Computed values

We ran DFT-r2SCAN on orthorhombic KCuCO$_{3}$ (Cmce) and found that its bulk modulus is 34 GPa.

We ran DFT-r2SCAN on orthorhombic Mn$_{2}$SiB$_{2}$ (Cmmm) and found that its mean surface energy of the equilibrium shape is 1.53 J/m², its share of the equilibrium shape on its main form of face is 56 %, its flatness of the equilibrium shape is 1.1, its elongation of the equilibrium shape is 1.11 and its formation energy of a 5 nm particle is -0.180 eV per atom.

When trigonal Li$_{6}$PbZnGa$_{4}$F$_{24}$ (P312) is calculated with a learned potential, on a structure that the potential relaxed and DFT didn't, the volume by a learned potential, on a structure that it relaxed and DFT didn't is 10.15 Å³ per atom, the formation energy by a learned potential, on a structure that it relaxed and DFT didn't is -2.876 eV per atom and the energy above rivals by a learned potential, on a structure that it relaxed and DFT didn't is 25 meV per atom.

We ran r2SCAN+rVV10 on LiPb4GdTh6Cl36 (P1) and found that its bulk modulus is 18 GPa.

When the (0 1 0) face of orthorhombic Cd$_{6}$Zn(SH)S$_{6}$Cl (Pmn2$_{1}$) is calculated with band alignment in G0W0 (on r2SCAN's bands) (remark: about 1.0 eV less on a face of like energy), the ionisation energy by G0W0 is 8.12 eV and the electron affinity by G0W0 at the most stable face is 5.39 eV.

We ran DFT-HSE06 on Ba2SrIn2O6 (I4/mmm) and found that its formation energy is -2.23 eV per atom.

We ran r2SCAN+rVV10 on tetragonal KNb$_{7}$Bi$_{2}$ (P4/nmm) and found that its formation energy is -0.07 eV per atom.

When monoclinic K$_{2}$Ba$_{2}$(O$_{2}$)$_{3}$ (C2/m) is calculated with HSEsol, the calculated least direct gap is 4.24 eV, the calculated band gap with spin-orbit coupling is 4.18 eV, the density is 4.44 g/cm³ and the energy above competing phases is 21 meV/atom.

We ran r2SCAN+rVV10 on cubic BaCuSi (P2$_{1}$3) and found that its shear modulus is 26 GPa and its Young's modulus is 69 GPa.

When tetragonal Li$_{2}$Pd$_{2}$Cu (I4/mmm) is calculated with DFT-r2SCAN, the shear modulus is 31 GPa and the Young's modulus is 81 GPa.

When cubic Rb$_{3}$Ga$_{6}$Ge$_{7}$As$_{4}$ (F-43m) is calculated with r2SCAN+rVV10, the volume is 23.9 Å³ per atom.

When the (0 0 1) face of tetragonal Zr$_{2}$O (I4$_{1}$/amd) is calculated with DFT-r2SCAN, the surface energy is 1.44 J/m².

We ran r2SCAN+rVV10 on monoclinic CaMgCdTe$_{3}$ (Cc) and found that its volume is 36.9 Å³ per atom.

We ran DFT-r2SCAN on the (40-41) face of rhombohedral Ni$_{13}$Pd$_{3}$B (R-3m) (slab: large) and found that its adsorption energy of H2O by r2SCAN is -0.62 eV, its adsorption energy of NH3 by r2SCAN is -1.09 eV and its adsorption energy of H2O less that of NH3 by r2SCAN is 0.47 eV.

We ran DFT-r2SCAN on monoclinic CsLa$_{8}$Zn$_{4}$Si$_{3}$AsO$_{9}$ (P2$_{1}$/m) and found that its magnetic moment is 0.00 μB per atom.

When tetragonal LiPd$_{4}$ (I4/m) is calculated with DFT-r2SCAN, the density is 9.95 g/cm³, the energy above competing phases is 49 meV/atom, the cohesive energy is 3.78 eV/atom and the states at Fermi level is 0.76 per eV per atom.

We ran DFT-r2SCAN on the (100) surface of Cd2Zr3O8 (C2/m) and found that its surface energy is 0.50 J/m².

When the (10-10) face of wurtzite indium antimonide (P6$_{3}$mc) is calculated with r2SCAN+rVV10, the surface energy is 0.48 J/m².

When monoclinic SbAsO$_{5}$ (C2) is calculated with r2SCAN+rVV10, the electrons' distance to the next band at their edge is 3.08 eV, the holes' least distance to the next band, among the states near their edge is 0.03 eV, the hole mass in the lightest direction is 2.44 mₑ, the hole mass in the heaviest direction is 7.51 mₑ, the distance from the holes' edge to the other spin's is 0.00 eV and the holes' distance to the next band at their edge is 0.27 eV.

When monoclinic AuHf$_{2}$(PO$_{4}$)$_{3}$ (C2) is calculated with DFT-r2SCAN, the shear modulus is 47 GPa and the Young's modulus is 124 GPa.

We ran DFT-r2SCAN on lambda-samarium borate and found that its shear modulus is 60 GPa and its Young's modulus is 155 GPa.

When orthorhombic lanthanum tantalate is calculated with DFT-r2SCAN, the magnetic moment is 0.00 μB per atom.

When tetragonal Cs$_{2}$ZnInBi$_{2}$ (P-4m2) is calculated with r2SCAN+rVV10, the density is 6.25 g/cm³, the energy above competing phases is 38 meV/atom, the cohesive energy is 2.22 eV/atom and the states at Fermi level is 0.11 per eV per atom.

When the (001) surface of Hf4TaC4N (I4/m) is calculated with DFT-r2SCAN, the adsorption energy of whole CH4 in r2SCAN is -0.13 eV.